Calculated properties

Calculations on Cs2AgPbBr3Cl3 [Fmm2] with vdW-DF3-opt1 (remark: doubtful: the cell and its end members may not have kept one structure) yield a mixing energy relative to Cs2AgPbCl6 and Cs2AgPbBr6 in the I4/m structure of 4.462 meV per atom.